When Ag incorporated on the Sn sublattice in rutile SnO$_2$ (charge 0, spin 1/2, about C2h symmetry, nucleus: Sn with 6 O at 2.06 to 2.07 Å, 5.73 Å from the atom with the most spin, mean of 4 alike) is calculated with HSE06 hybrid DFT (remark: the isotropic part lacks core polarization), the smallest-magnitude principal value of the ¹¹⁹Sn hyperfine tensor is 9.48 MHz, the intermediate-magnitude principal value of the ¹¹⁹Sn hyperfine tensor is 9.83 MHz and the largest-magnitude principal value of the ¹¹⁹Sn hyperfine tensor is 9.95 MHz.